DFT results

r²SCAN+rVV10 run on ReO3-type ScF3 (110) with a monoclinic Ta2Se3 (10-1) overlayer finished: shortest interatomic distance across the interface = 2.25 Å, interface dipole potential = -1.73 eV
r²SCAN+rVV10 run on P42/nmc HfO2(001) on I-42d SiO2(110) finished: shortest interatomic distance across the interface = 1.65 Å
r²SCAN+rVV10 run on rhombohedral Ba3As2O8 (0001) with a hexagonal C (0001) overlayer finished: shortest interatomic distance across the interface = 3.23 Å, interface dipole potential = 0.0682 eV
r²SCAN+rVV10 run on I213 Hg3S2Cl2(100) on Fd-3m Si(100) finished: shortest interatomic distance across the interface = 2.09 Å, interface dipole potential = 1.66 eV
r²SCAN+rVV10 run on C-type Lu2Si2O7 (110) with a hexagonal CuS (0001) overlayer finished: shortest interatomic distance across the interface = 2.08 Å
r²SCAN+rVV10 run on tetragonal Pb2ZrTiO6 (100) [perovskite (110)] with a tetragonal Nb3Si2 (110) overlayer finished: shortest interatomic distance across the interface = 1.71 Å, interface dipole potential = 0.561 eV
r²SCAN+rVV10 run on P42/mnm MoO2(101) on R-3m Sr3V2O8(01-12), fit 3 finished: shortest interatomic distance across the interface = 1.93 Å, interface dipole potential = 0.449 eV
r²SCAN+rVV10 run on trigonal Pr2O2S (0001) with an orthorhombic CrB (010) overlayer, fit 3 finished: shortest interatomic distance across the interface = 1.98 Å, interface dipole potential = 1.33 eV
r²SCAN+rVV10 run on hexagonal MoSe2 (0001) with a hexagonal YSi2 (10-10) overlayer finished: shortest interatomic distance across the interface = 3.05 Å, interface dipole potential = 0.0754 eV
r²SCAN+rVV10 run on triclinic CaGe2O5 (10-1) with a hexagonal Ho (0001) overlayer, fit 2 finished: shortest interatomic distance across the interface = 2.11 Å, interface dipole potential = -2.00 eV
r²SCAN+rVV10 run on hexagonal Al5C3N (0001) with a cubic CoSi2 (111) overlayer finished: shortest interatomic distance across the interface = 2.06 Å, interface dipole potential = 1.79 eV
r²SCAN+rVV10 run on orthorhombic SrH2 (011) with a cubic YPt3 (100) overlayer finished: shortest interatomic distance across the interface = 1.73 Å, interface dipole potential = 2.91 eV
r²SCAN+rVV10 run on P63/mmc Ru(0001) on Pnma BaCu2S2(001) finished: shortest interatomic distance across the interface = 2.33 Å, interface dipole potential = 0.269 eV
r²SCAN+rVV10 run on tetragonal InGaP2 (112) [zincblende (110)] with a rutile-type IrO2 (100) overlayer finished: shortest interatomic distance across the interface = 1.65 Å, interface dipole potential = 1.04 eV
r²SCAN+rVV10 run on rhombohedral LiTaO3 (11-20) with a hexagonal MoP (10-11) overlayer finished: shortest interatomic distance across the interface = 2.04 Å, interface dipole potential = -0.462 eV
r²SCAN+rVV10 run on P63/mmc Hf(10-10) on Pbca HfO2(001) finished: shortest interatomic distance across the interface = 2.05 Å, interface dipole potential = -0.507 eV